DFT results

Within PET-MAD-S 1.6 (machine-learned potential), B substituting for C (next to 6 W) in NbW2C3 (space group P-6m2) (1 in 12) is found to have a substitution energy of 0.31 eV.
Within PBEsol+D3, ZnMgO2 (space group P-4m2) is found to have a theoretical widest gap near the Fermi level of 1.799 eV and a theoretical gap between filled and empty levels of 1.799 eV. Experimentally, Mg0.5Zn0.5O (alloy) has a band gap of 4.5 eV (film, metastable solid solution).
the PdPt5 (110) surface (space group P4/mmm) (7.8-Å-thick slab) was studied in GAM, where its theoretical band gap equals 0.00 eV.
A neutral hydrogen vacancy defect (site 4 of 4) in alpha′-aluminum hydride (72-atom simulation cell) was studied in GGA-PBEsol, where its mean outward shift of the defect site's first shell of neighbours equals -0.053 Å and its largest shift of a host atom equals 0.108 Å.
Zn11Yb (space group I41/amd) was studied in MS1 (remark: doubtful: it includes the strain energy of another functional's geometry), where its formation energy equals -0.22 eV per atom.
Within HSE06, NbTi2Zr4N7 (space group R-3m) is found to have a density of states within about 0.4 eV of the Fermi level of 0.310 states/eV per atom.
A vanadium-on-titanium substitution in AlCo5NbTi (space group P4/mmm) (site fraction 1/4) was studied in r²SCAN, where its density of states within about 0.4 eV of the Fermi level equals 0.524 states/eV per atom, its spin polarisation near the Fermi level equals -2.03 %, its net spin moment of the cell equals 4.309 μB and its largest spin moment on one atom equals 1.320 μB.
Within GGA-PBEsol, CaSrBa2 (space group R3m) is found to have a density of states within about 0.2 eV of the Fermi level of 1.358 states/eV per atom and a mean Fermi velocity of 2.345 10⁵ m/s.
the NbTaAsP (010) surface (space group Cm) (8.4-Å-thick slab) was studied in HSE06, where its work function equals 4.59 eV.
Within GGA-PBEsol, a neutral silver vacancy defect (11-fold site) in InZnAg5 (space group P4/mmm) (relative to the pure elements, supercell of 28 atoms) is found to have a formation energy of 0.66 eV.
A neutral Ba interstitial in BaIrPdO6 (space group P312) (27-atom cell) was studied in GGA-PBEsol, where its density of states within about 0.4 eV of the Fermi level equals 0.534 states/eV per atom, its spin polarisation near the Fermi level equals -4.59 %, its net spin moment of the cell equals 5.08 μB and its largest spin moment on one atom equals 0.676 μB.
Within r2SCAN+SOC, a tin-on-titanium substitution in NiAs-type titanium monosulfide (site fraction 1/18) is found to have a density of states within about 0.4 eV of the Fermi level of 0.663 states/eV per atom.
Within HSEsol, the CoZr3Ge2 (001) surface (space group Pnma) (10.4-Å-thick slab) (remark: doubtful: it includes the strain energy of another functional's geometry) is found to have a surface energy of 2.00 J/m².
An iridium-on-copper substitution (site 1 of 2) in kesterite CZTSe (site fraction 1/10) was studied in SevenNet-l3i5 (machine-learned potential), where its substitution energy equals 2.27 eV.
A slab model of the (110) surface of Zn4ScLa5 (~8 Å thick, outermost Zn replaced by Hg) was studied in GGA-PBEsol, where its work function equals 3.34 eV.
Within HSE06, a neutral scandium vacancy defect in ZrSc2MgO (space group P4/mmm) (relative to the pure elements, supercell of 40 atoms) (remark: doubtful: it includes the strain energy of another functional's geometry) is found to have a formation energy of 1.59 eV.